Calculated properties

DFT-r2SCAN gives the (0001) surface of MgHf2Rh4Zn in R-3m (ending in Mg over Rh) a vacuum work function of 3.60 eV.

DFT-r2SCAN predicts that the (001) surface of Sr2Ni4InSb3 in P-4m2 (ending in half a plane of Sr over Sb) has a vacuum work function of 2.34 eV.

DFT-r2SCAN gives the (010) surface of monoclinic Cu₃POSe₃ in Cm (terminated by CuPOSe over Cu) a vacuum work function of 5.45 eV.

DFT-r2SCAN predicts that the (001) surface of Sr2CoScPO3 in P4/nmm (ending in O over Sr) has a vacuum work function of 2.27 eV.

DFT-r2SCAN gives the (111) surface of cubic ordered W₀.₇₅Mo₀.₂₅ in Fm3̄m (terminated by Mo over W) a vacuum work function of 4.13 eV.

DFT-r2SCAN gives the (010) surface of orthorhombic Ti₃ScN₄ in Cmmm (terminated by ScTiN₂ over Ti₂N₂) a vacuum work function of 2.25 eV.

DFT-r2SCAN predicts that the (100) surface of orthorhombic PdMg₄La in Pmma (terminated by half a plane of Mg over Mg and LaMgPd) has a vacuum work function of 3.37 eV.

r2SCAN+rVV10 gives the (100) surface of BaAu2Sb2 in P21/m (ending in Au over BaAuSb) a vacuum work function of 3.95 eV.

DFT-r2SCAN gives the (010) surface of Y3Rh in Pnma (ending in Y over YRh) a vacuum work function of 2.86 eV.

DFT-r2SCAN predicts that the (001) surface of triclinic BaP₈ in P1̄ (terminated by P over P and BaP) has a vacuum work function of 4.61 eV.

r2SCAN+rVV10 gives the (100) surface of tetragonal BiPd₂La₂ in P4/mbm (terminated by La over Pd) a vacuum work function of 2.69 eV.

DFT-r2SCAN gives the (101̄1) surface of hexagonal Sc₅Ge₃ in P6₃/mcm (terminated by half a plane of Sc over Ge, Sc, ScGe, Sc, Ge, 2 Sc and Ge) a vacuum work function of 3.16 eV.

DFT-r2SCAN gives the (101̄2) surface of hexagonal CuSmSi in P6₃/mmc (terminated by CuSi over 2 Sm) a vacuum work function of 3.64 eV.

DFT-r2SCAN gives the (021) surface of orthorhombic Au₃Hf in Pmmn (terminated by Au3Hf over Au3Hf) a vacuum work function of 4.63 eV.

DFT-r2SCAN gives the (111) surface of orthorhombic IrNiCoTi in Pmmm (terminated by IrNiCoTi over IrNiCoTi) a vacuum work function of 4.83 eV.

DFT-r2SCAN predicts that the (101) surface of Fe2Al3 in I4/mmm (ending in Al over Al and Al) has a vacuum work function of 3.73 eV.

DFT-r2SCAN gives the (001) surface of orthorhombic Y₃Si₅ in Fdd2 (terminated by 2 Si over Si) a vacuum work function of 4.52 eV.

DFT-r2SCAN predicts that the (111) surface of inverse perovskite InSc₃C (terminated by C over Sc₃In) has a vacuum work function of 4.66 eV.

DFT-r2SCAN gives the (100) surface of tetragonal Au₂Y₃ in P4/mbm (terminated by Y over Au) a vacuum work function of 3.15 eV.

DFT-r2SCAN predicts that the (001) surface of tetragonal Ga₄PdIr₃Ca₂ in P4̄m2 (terminated by Ca over Ir) has a vacuum work function of 2.70 eV.

DFT-r2SCAN predicts that the (0001) surface of hexagonal SnAl₃Ga₂Ba₅ in P6̄m2 (terminated by half a plane of Ba over BaSn) has a vacuum work function of 2.10 eV.

DFT-r2SCAN predicts that the (101) surface of Zr6CON in P42nm (ending in Zr over N, Zr, Zr and C) has a vacuum work function of 3.07 eV.

DFT-r2SCAN predicts that the (111) surface of cubic AuCu₄Er in F4̄3m (terminated by Au over Cu) has a vacuum work function of 4.58 eV.

DFT-r2SCAN predicts that the (010) surface of orthorhombic Pt₂Sr₂Ge in Fdd2 (terminated by half a plane of Ge over Sr) has a vacuum work function of 2.61 eV.